Calculated properties

YGaAl2N4 in P-42m, +0.5% uniaxial strain along [001]
functional: PBEsol
electron effective mass: 0.23 m0